1. V4W5(001) slab (C2/m), 13.0 Å film: HSE12s calculated band gap 0.00 eV
2. Ti2Ge(001) slab (P4/nmm), 14.2 Å film: HSEsol calculated band gap 0.00 eV